Computed values

PET-OMat-S (machine-learned potential) run on Co2PtNiSi4 (No. 6), -0.5% biaxial strain parallel to (001) finished: E_strain = 0.571 meV atom⁻¹, average in-plane stress (tensile positive) = -1.444 GPa
GGA-PBE run on W2MoN3 (No. 38), -1.5% biaxial strain parallel to (010) (remark: doubtful) finished: E_strain = 11.48 meV atom⁻¹
MACE-MPA-0 (machine-learned potential) run on PbSe, sheet, +2.4% biaxial strain in its plane finished: E_strain = 11.21 meV atom⁻¹, mean normal membrane stress (tension positive) = 1.435 N/m
PET-OMAD-S (machine-learned potential) run on Al2CS (No. 160), +1% uniaxial deformation along [1-100] finished: E_strain = 0.881 meV atom⁻¹, uniaxial stress (tension positive) = 1.835 GPa
PET-MAD-S 1.6 (machine-learned potential) run on Li2TaNbO6 (No. 148), -3% biaxial strain parallel to (11-20) finished: E_strain = 20.67 meV atom⁻¹, average in-plane stress (tensile positive) = -10.90 GPa
r²SCAN run on pyrite-type PtP2, +3% (001) biaxial strain, out-of-plane dimension fixed finished: E_strain = 40.22 meV atom⁻¹, average in-plane stress (tensile positive) = 12.83 GPa
PET-OMat-S (machine-learned potential) run on β-MoGe2 (No. 139), +0.5% biaxial strain parallel to (001) finished: E_strain = 0.871 meV atom⁻¹, average in-plane stress (tensile positive) = 1.811 GPa
PET-OMAD-S (machine-learned potential) run on NbWMo2 (Pm), +3% biaxial strain in the (001) plane finished: E_strain = 29.13 meV atom⁻¹, average in-plane stress (tensile positive) = 9.797 GPa
PET-OMAD-S (machine-learned potential) run on InGa3N4 (P3m1), +1% biaxial strain in the (0001) plane finished: E_strain = 2.520 meV atom⁻¹, average in-plane stress (tensile positive) = 3.233 GPa
PET-OMAD-S (machine-learned potential) run on RbW2O6 (No. 227), -1.6% biaxial strain parallel to (001) finished: E_strain = 5.920 meV atom⁻¹, average in-plane stress (tensile positive) = -3.962 GPa
PET-OMat-S (machine-learned potential) run on stishovite (SiO2) (No. 136), +1.5% uniaxial deformation along [100] finished: E_strain = 1.821 meV atom⁻¹, uniaxial stress (tension positive) = 4.991 GPa
PET-MAD-S 1.6 (machine-learned potential) run on Ag8SnSe6 (No. 31), +3% (001) biaxial strain, out-of-plane dimension fixed finished: E_strain = 11.04 meV atom⁻¹, average in-plane stress (tensile positive) = 2.410 GPa